First-principles data

Q: What does PBEsol on HSE06 geometries give for Ag on Zn's site next to a vacancy of O in wurtzite ZnO (space group P63mc) (charge 0, spin 1/2, about Cs symmetry, nucleus: Zn with 3 O at 1.94 to 1.95 Å, 2.77 Å from the atom with the most spin, mean of 2 alike) (remark: this charge is never the stable one; the isotropic part lacks core polarization)?
A: The isotropic part of the zinc-67 hyperfine coupling is 58.1 MHz and the axial component (A∥ − A$_{iso}$)/2 of the ⁶⁷Zn hyperfine tensor is 5.40 MHz.